formula & space group & case & method & remark & electron work function [eV] \\
\hline
ReB2-type RuB2 & P63/mmc & (10-10) surface, 10.0 Å film & r2SCAN+rVV10 & - & 5.02 \\
W₂N₃ & - & C_{N} defect (3-fold site) in a sheet, 1 in 21 & HSE06 & doubtful: the cell isn't fully relaxed & 7.36 \\
RuCoAl(001) slab & Cmcm & 4.2 Å film & PBEsol & - & 4.83 \\
YFe₂Ge₂(100) slab & I4/mmm & 5.9 Å film & HISS & doubtful & 4.22 \\
ordered TaW₄.₅Mo₀.₅ & - & (10-10)-oriented slab, about 8 Å thick ({211} on the underlying cubic axes) & r²SCAN & - & 4.26 \\
Ti₂In₅(100) slab & P4/mbm & 9.9 Å film & HSEsol & - & 3.97 \\
RhAs & - & (100)-oriented slab, about 11 Å thick, with Zr for the outermost As & SOGGA & - & 2.92 \\
Sc2HfPd3Ge3 & Amm2 & (010) surface, 17.4 Å film & PBEsol & - & 3.58 \\
TiNi₂Si₆(10-10) slab & P-3m1 & 12.8 Å film & PBEsol & - & 4.85 \\
InGa₂Sn(100) slab & P4/nmm & 9.8 Å film & LDA & - & 4.14 \\
Hf₂GaC(11-20) slab & R-3m & 4.9 Å film & rev-vdW-DF2 & - & 3.65 \\
Hf₄RhPd(100) slab & Cmmm & 9.2 Å film & r²SCAN & - & 3.97 \\
CaAu₂Si₂(100) slab & I4/mmm & 6.5 Å film & TM & - & 4.12 \\
Mg₂RhAu(110) slab & Fm-3m & 8.9 Å film & HSE06 & - & 4.25 \\
Ta4SnC2P & P-6m2 & (11-20) surface, 4.9 Å film & r2SCAN+SOC & - & 3.91 \\
Si₂C(110) slab & I4₁/amd & 8.0 Å film & r²SCAN & - & 5.08 \\